{"formula": "theta-Al2O3", "case": "hydrogen interstitial defect complexed with a fluorine substitutional on oxygen", "xc": "HSE06", "metastable (+2/+1) level relative to the valence band maximum [eV]": 4.82, "metastable (+2/+1) level's depth below the conduction band minimum [eV]": 1.75, "metastable (+1/0) level relative to the valence band maximum [eV]": 2.45, "metastable (+1/0) level's depth below the conduction band minimum [eV]": 4.12, "metastable (-1/-2) level relative to the valence band maximum [eV]": 6.12, "metastable (-1/-2) level's depth below the conduction band minimum [eV]": 0.45}
{"formula": "monoclinic HfO2", "sg": "P2_1/c, #14", "case": "strontium substitutional on hafnium complexed with a scandium substitutional on hafnium", "xc": "r2SCAN", "metastable (-2/-3) level relative to the valence band maximum [eV]": 0.97}
{"formula": "baddeleyite (ZrO2)", "case": "nitrogen substitutional on oxygen complexed with a nitrogen substitutional on oxygen", "xc": "HSE06", "remark": "N_O–N_O(+6) may not be converged", "metastable (+6/+5) level relative to the valence band maximum [eV]": 1.67, "metastable (+6/+5) level's depth below the conduction band minimum [eV]": 3.54}